Simulation summary

compound & system & functional & remark & result \\
\hline
slab model of the orthorhombic Pca21 HfO$_{2}$ (111) surface (free-standing, 2 cation layers) & polar axis along c, clean surfaces & HSE06 on r2SCAN+rVV10 geometries & this method missed its lab check; the k-mesh can miss a band edge & bulk-based ionization potential (IP) of the positive polar face 7.61 eV; bulk-based ionization potential (IP) of the negative polar face 8.49 eV \\
freestanding (001)-oriented monoclinic ZrO$_{2}$ (P21/c) thin film with a thickness of 6 cation layers & 1 O per face in a 27 Å² surface unit cell, each replaced with 2 Cl & one-shot HSE06 on r2SCAN+rVV10 orbitals and geometries & this method missed its lab check; the k-mesh can miss a band edge & ionisation potential from the bulk valence band maximum averaged over the two faces 9.13 eV \\
a free-standing (101) film of 8 cation layers cut from polar orthorhombic (Pca21) Hf0.5Zr0.5O2 & polar axis c, Hf and Zr in alternate planes, with 1 × (F⁻ added on the positive face and O replaced by F on the negative face) per 37 Å² cell & one-shot HSE06 on r2SCAN+rVV10 orbitals and geometries & this method missed its lab check; the k-mesh can miss a band edge & bulk-based ionization potential (IP) of the positive polar face 7.77 eV; bulk-based ionization potential (IP) of the negative polar face 8.29 eV \\